DFT results

According to r²SCAN, polar orthorhombic (Pca21) ZrO2 with Ga on 6.25% of the cation sites and compensating vacancies on 1.56% of the O sites ((001) film at 0% biaxial strain, one quasi-random Zr30Ga2O63 cell) (remark: not checked against measurements) has a mean static permittivity (at fixed strain) of 28.9, a static permittivity normal to the film (at fixed strain) of 36.1, a mean optical permittivity of 4.96, a static permittivity along the long axis a (at fixed strain) of 21.5, a static permittivity along b (at fixed strain) of 29.0 and a static permittivity along the polar axis c (at fixed strain) of 36.1.
According to rev-vdW-DF2//PBE0-D3(BJ), the gas-phase reaction Co(iPr-amd)2 → Co(iPr-amd)(CH3) + CH3CH(CH3)NC(CH3)NCHCH3 (iPr-amd: N,N'-diisopropylacetamidinate) (remark: the same calculation in ωB97M-V missed its lab check on main-group barriers; the saddle lies below the separated products) has an activation enthalpy at 298 K (one step) of 186.6 kJ/mol.
According to r2SCAN+rVV10, the reaction Hf-O + H2 → Hf-H + H-O of one molecule with one Hf-O bond in amorphous HfSiO4 (at one 2.1 Å bond picked for a low transition state, with the attacked Hf bonded to 5 O, and the leaving O to 3 Hf at angles of 97° and 108° to the bond) (remark: a learned potential made the glass) has a zero-point correction to the energy of the molecule beside the bond before it reacts (relative to the free gas and the empty glass) of 0.12 eV.
At the PBEsol + Boltzmann transport level, face-centred cubic copper (110) surface carrying one tantalum adatom per surface cell (108 Å² surface cell) (remark: the same calculation in r2SCAN missed its lab check) shows a diffuseness 1 - p of electron scattering (share of drift momentum lost, 0 if specular) of 0.629, an added resistivity times thickness per surface of a thick film (averaged over current directions) of 8.25 μΩ cm nm, an added resistivity times thickness per surface of a thick film (current along [1-10]) of 8.08 μΩ cm nm, an added resistivity times thickness per surface of a thick film (current along [001]) of 8.41 μΩ cm nm, a diffuse-scattering cross-section per defect of 56.2 Å² and a rise in resistivity times thickness over the clean surface's, scaled to one defect per nm² of 7.36 μΩ cm nm.
At the HSE06 on r2SCAN geometries level, an O atom (bonded to 1 In, 2 Ga and 1 Zn; 3.45 Å from the defect) at interstitial H (charge +1; as a hydroxyl; nearest metals Ga at 2.4 Å, Zn at 2.8 Å, In at 2.8 Å, In at 3.4 Å and In at 3.5 Å) in a-In–Ga–Zn–O with cation ratio In:Ga:Zn = 2:3:1 (remark: such values missed their lab check; a learned potential made the glass) shows a quadrupole coupling C_Q of ¹⁷O of -2.28 MHz.
At the LAK on r2SCAN geometries level, an In atom (bonded to 5 O at 2.06 to 2.22 Å) in a-In–Ga–Zn–O with cation ratio In:Ga:Zn = 5:1:6 (defect-free, quenched sample 3) (remark: such values missed their lab check, which had only other elements; a learned potential made the glass) shows a quadrupole coupling C_Q of ¹¹⁵In of 116 MHz.
According to transition-state theory on r2SCAN+rVV10, the reaction Ru(EtCp)2 → C14H17Ru* + H* (by C-H scission, on the surface's metal atoms; Ru(EtCp)2 = bis(ethylcyclopentadienyl)ruthenium) at a full inhibitor layer of 3-hexyne (bound by hexyne → C6H9* + ½ H2; 2.8 per nm²), less one molecule per cell, on bare TiN(100) (1.78 nm² cell, gas at 10 Pa) (remark: not checked against measurements; assumes that the H is carried off; its electronic state is in doubt; with estimated vibrations) has a log10 of the net rate per site in s⁻¹, ignoring competing reactions (150 °C) of -9.1, a log10 of the net rate per site in s⁻¹, ignoring competing reactions (250 °C) of -7.5 and a log10 of the net rate per site in s⁻¹, ignoring competing reactions (350 °C) of -6.4.
According to HSE06 (partly with r2SCAN force constants) + T-matrix and Boltzmann transport, an In atom occupying a C lattice site in 4H-silicon carbide [P6$_3$mc] (4H polytype, hexagonal (h) C site, charge +1, 2 unpaired electrons, no free-carrier scattering, 1e20 defects/cm³, averaged over directions) (remark: the same calculation in r2SCAN missed its lab check on dopants that give free carriers; leaves out scattering by the defect's spin or reorientation; from a small supercell, whose images affect the defect strongly) has a lattice thermal conductivity at 300 K (with only the defect's mass change) of 167 W/(m K).
At the a collision-limit estimate on CCSD(T)//PBE0-D3(BJ) with Lindemann falloff level, the gas-phase reaction Ru(C2H5)Cp(CO)2 → Ru(C2H5)(CO)2 + Cp (remark: not checked against measurements) shows a log10 of an upper bound on the rate constant in s⁻¹ (300 °C, in 100 Pa of N2) of -15.6.
According to RPBE on r2SCAN+rVV10 geometries, one Cs atom on free-standing graphene with a divacancy whose 4 rim atoms each carry one H (remark: the same calculation in r2SCAN+rVV10 missed its lab check) has a binding energy (at its deepest site, against the free atom, positive if bound) of 1.20 eV, an energy relative to the free atom (at the transition state for passing through) of 6.33 eV, an energy relative to an adatom on the pristine sheet (at its deepest site) of -0.10 eV and an energy relative to an adatom on the pristine sheet (at the transition state for passing through) of 7.43 eV.
According to PBEsol (partly with r2SCAN force constants) + T-matrix, a Cl atom occupying a N lattice site in c-boron nitride (charge +2) (remark: not checked against measurements; the defect's scattering is probably a little low; a weak resonance can come from the cell's size; from a small supercell, whose images affect the defect strongly) has a resonant phonon-scattering frequency of 11 THz.
According to r2SCAN+rVV10//rev-vdW-DF2, C2* decomposition to 2 C* over rhodium (211) (remark: not checked against measurements; the slab's lower magnetic state isn't used) has a reaction energy (each species adsorbed separately) of -0.72 eV.